Co3 Cu1 Ga2 Ti2 (P4/nmm, tetragonal) was studied in PBEsol (remark: the magnetic order is undecided), where its maximum atomic magnetic moment μ_max equals 0.61 μB, its μ_0M_s equals 0.08 T and its magnitude of the spin polarization at the Fermi level equals 10 %.
Within r2SCAN+U+rVV10, Br8 Mn3 (C2/c, monoclinic) is found to have a maximum atomic magnetic moment μ_max of 4.40 μB, a μ_0M_s of 0.50 T, a magnitude of the spin polarization at the Fermi level of 100 % and a magnetic energy difference ΔE = E_other − E_FM (lowest-energy other order) of 6 meV per magnetic atom.